DFT results

Calculations on the (111) facet of titanium indium nitride Ti6In2N [Fm-3m, #225] (14.3 Å thick) with PBEsol yield a D(E) averaged from about 0.2 eV below to about 0.2 eV above E_F of 1.413 states/eV per atom.
Calculations on the Rh-Co-Al compound Rh4CoAl5 [P4/mmm, #123] with r2SCAN yield a lattice parameter a of 2.959 angstrom, a lattice constant c of 14.69 angstrom, a ρ of 7.819 g/cm3, an average nearest-neighbor distance of 2.541 angstrom and a minimum interatomic distance of 2.486 angstrom.
With PET-OMat-S (machine-learned potential), we obtain for Cu substituting for Zn in CdHg2ZnS4 [I-42m] (1 in 4) a ΔE_sub of 1.45 eV.
With optB86b-vdW, we obtain for a Bi_Ca center in calcium cobalt fluoride CaCoF5 [C2/c, #15] (site fraction 1/4) (remark: not the ground state) a total magnetic moment per cell of 15 μB and a max. atomic spin moment m_s of 3.029 μB.
Calculations on a C_i^0 center in CoLiCs2C6N6 [Fm-3m, #225] (supercell of 32 atoms) with LDA yield a total magnetic moment per cell of 2 μB and a max. atomic spin moment m_s of 1.585 μB.
With PBEsol, we obtain for the Pd-Ni-Sn compound PdNiSn2 [P-3m1, #164] a Debye temperature (elastic) of 277.0 K.
Calculations on the (110) facet of cesium lithium lead selenide CsLiPbSe2 [C2/m, #12] (8.6 Å thick) with HSE06 yield an E_vac − E_CBM of 1.63 eV.
With PBEsol, we obtain for the calcium indium germanide CaInGe [P63/mmc, #194] a D(E) averaged from about 0.4 eV below to about 0.4 eV above E_F of 0.228 states/eV per atom.
Calculations on the Fe-Ga compound Fe5Ga [C2/m, #12] with PBEsol yield a D(E) averaged from about 0.2 eV below to about 0.2 eV above E_F of 0.678 states/eV per atom, a spin polarization near the Fermi level of 5.78 %, a Hill shear modulus of 87.43 GPa, an aggregate Young's modulus Y (VRH) of 228.1 GPa, a max. atomic spin moment m_s of 2.284 μB and a Poisson's ratio ν_H in the Hill approximation of 0.304.
Calculations on the La-Cu-Al-Ga compound La2Cu2Al3Ga3 [C2, #5] with r²SCAN+D3(BJ)-ATM+SOC yield a D(E) averaged from about 0.4 eV below to about 0.4 eV above E_F of 0.274 states/eV per atom and a ΔE_mix vs. I4mm LaCuGa3 and I4mm LaCuAl3 of -36.13 meV atom⁻¹.
Calculations on a Pt_Au center in Ba-Au-Sn compound Ba2AuSn3 [Fmmm, #69] (site fraction 1/4) with PBEsol yield a ΔE_sub of -0.17 eV.
With HSE06, we obtain for the (100) facet of iron aluminum boride Fe2AlB2 [P4/mbm, #127] (8.3 Å thick) a D(E) averaged from about 0.2 eV below to about 0.2 eV above E_F of 0.232 states/eV per atom, a spin polarization near the Fermi level of -1.77 % and a max. atomic spin moment m_s of 2.215 μB.
Calculations on a V_Zn^0 center in lanthanum gold zinc arsenide LaAuZnAs2 [P3m1, #156] (45-atom cell, chemical potentials of the pure elements) with PET-MAD-S 1.6 (machine-learned potential) yield an E_form of 0.83 eV.
With MACE-MPA-0 (machine-learned potential), we obtain for a neutral Cu-on-Sc antisite (10-fold site) in Sc2CuGa2 [C2/m] (30-atom cell, from the pure elements) an E_form of 1.71 eV.
Calculations on ordered Sr0.5Ca0.5Ag2 [C2, #5] with PET-OMAD-S (machine-learned potential) yield a cell volume per atom of 23.4 A^3/atom.
With r²SCAN+D3(BJ)-ATM, we obtain for an Ag_Zn center in Sr-Pt-Cu-Zn compound SrPtCuZn [R3m, #160] (site fraction 1/8) a D(E) averaged from about 0.4 eV below to about 0.4 eV above E_F of 0.354 states/eV per atom.